formula, space group, case, theory, lattice constant a [Å], lattice constant c [Å], mean distance from the doped site to its 9 nearest neighbours [Å], change in volume per atom [%]
Ba2IrO4, "I4/mmm, No. 139", "Cs_Ba, 10% Cs", r²SCAN, 4.002, 13.51, 2.957, 0.718